We ran r2SCAN0 on HfSi23O48 in C2/m and found that its total magnetic moment per atom is 0.00 Bohr magnetons per atom.

When Nb₂Sn₂O₇ in No. 5 is calculated with r²SCAN, the average volume per atom is 14.2 A^3/atom.